Q: What does DFT (LDA) give for I_Te (site 2 of 2) in Zr₂SSe₂Te (P3m1, #156) (1-in-8 replacement)?
A: The electronic DOS in a window of about ±0.4 eV centered on the Fermi energy is 0.435 states/eV per atom.

Q: What does DFT-PBEsol give for a neutral Ti-on-Ru antisite (next to 2 Nb and 6 Ti) in Ti5NbRu6 (I4/mmm) (24-atom cell) (remark: doubtful)?
A: The electronic DOS in a window of about ±0.4 eV centered on the Fermi energy is 0.468 states/eV per atom.

Q: What does DFT-PBEsol give for Ru substituting for Re in ReSi (P213) (1 in 16)?
A: The electronic DOS in a window of about ±0.4 eV centered on the Fermi energy is 0.590 states/eV per atom.

Q: What does DFT-PBEsol give for neutral V_Mo in MoNbS₄ (P-6m2, #187) (24-atom simulation cell)?
A: The electronic DOS in a window of about ±0.4 eV centered on the Fermi energy is 0.713 states/eV per atom.

Q: What does PBE+D3(BJ) give for Bi_W (site 2 of 2) in VW₃S₈ (P-6m2, #187) (16.7% Bi-doped)?
A: The electronic DOS in a window of about ±0.4 eV centered on the Fermi energy is 0.243 states/eV per atom, the DOS spin polarization near EF is -15.63 %, the total spin magnetic moment of the cell is 1.515 μ_B and the highest spin magnetic moment among all atomic sites is 0.749 μ_B.

Q: What does DFT (LDA) give for neutral W_Al (next to 8 Al and 4 W) in Al₅CuMoW (P4/mmm, #123) (32-atom simulation cell)?
A: The electronic DOS in a window of about ±0.4 eV centered on the Fermi energy is 0.284 states/eV per atom.

Q: What does DFT-PBE give for MoGeSi (P2₁/m, #11)?
A: The electronic DOS in a window of about ±0.4 eV centered on the Fermi energy is 0.132 states/eV per atom.

Task: estimate the DFT-PBEsol result for Na substituting for Hf in HfZr2N3 (P-3m1) (25% Na).
Answer: electronic DOS in a window of about ±0.4 eV centered on the Fermi energy 0.291 states/eV per atom

Task: estimate the DFT (LDA) result for C_B in tungsten hemiboride (I4/mcm, #140) (25% C-doped).
Answer: electronic DOS in a window of about ±0.4 eV centered on the Fermi energy 0.563 states/eV per atom

Q: What does DFT-PBEsol give for Fe_W in WSiC₂ (P3m1, #156) (11.1% Fe-doped)?
A: The electronic DOS in a window of about ±0.4 eV centered on the Fermi energy is 0.345 states/eV per atom, the DOS spin polarization near EF is 1.81 %, the total spin magnetic moment of the cell is 2.384 μ_B and the highest spin magnetic moment among all atomic sites is 1.727 μ_B.

Q: What does DFT-PBE give for Sn₃Ge₂Si (P3m1, #156)?
A: The electronic DOS in a window of about ±0.4 eV centered on the Fermi energy is 0.063 states/eV per atom, the GH is 31.41 GPa, the Hill-averaged Young's modulus is 77.02 GPa, the second-order elastic constant C11 is 93.14 GPa, the second-order elastic constant C12 is 26.52 GPa and the second-order elastic constant C13 is 20.66 GPa.

Q: What does DFT-PBEsol give for CoFe₃Ti₄ (Im-3m, #229)?
A: The electronic DOS in a window of about ±0.4 eV centered on the Fermi energy is 0.617 states/eV per atom, the DOS spin polarization near EF is 19.17 %, the highest spin magnetic moment among all atomic sites is 0.562 μ_B and the ΔH_mix relative to TiFe (Pm-3m) and TiCo (Pm-3m) is 3.094 meV per atom.